Formula; Symmetry; Case; Method; Conductivity mass with 10¹⁹ electrons per cm³ at 600 K [mₑ]; Complexity factor with 10¹⁹ electrons per cm³ at 600 K; Peak power factor with electrons at 600 K for 10 fs along the best axis [μW/(cm K²)]; Conductivity mass with 10¹⁹ holes per cm³ at 600 K [mₑ]; Complexity factor with 10¹⁹ holes per cm³ at 600 K; Peak power factor with holes at 600 K for 10 fs along the best axis [μW/(cm K²)]
LiSbTe2; R-3m, No. 166; temperature: 600, doping: 19; r2SCAN meta-GGA; 0.32; 14.6; 108.4; 0.53; 6.4; 90.1
thallium indium diselenide (TlInSe2); R3m, No. 160; temperature: 600, doping: 19; r2SCAN meta-GGA; 0.29; 5.3; 45.0; 0.40; 3.0; 37.7